DFT results

formula & space group & case & functional & valence band maximum below the vacuum level [eV] \\
\hline
(11$\bar{2}$0) InNaF$_{4}$ surface & R$\bar{3}$m & t$_{film}$ = 5.8 Å & DFT-PBE & 8.94 \\
Ca2NCl & R-3m & (11-20) surface, 5.4 Å film & r2SCAN+D3(BJ)-ATM & 2.78 \\
naumannite (Ag$_{2}$Se) & - & (100) surface, t$_{film}$ = 9.0 Å & HSEsol & 5.85 \\
(11$\bar{2}$0) ordered Al$_{0.5}$Ga$_{0.5}$N surface & P3m1 & t$_{film}$ = 4.8 Å & HSE06@PBE & 6.31 \\
(010) ordered In$_{0.25}$Ga$_{0.75}$As surface & Cm & t$_{film}$ = 6.1 Å & DFT-PBE & 5.20 \\
ZrGeTe4 & Cmc21 & (110) surface, 7.7 Å film & DFT-PBEsol & 4.80 \\
SnSSe & P3m1 & 2D sheet, N = 2 layers & PBE+D3(BJ) & 5.99 \\
BN & - & 2D sheet & DFT-r2SCAN & 6.06 \\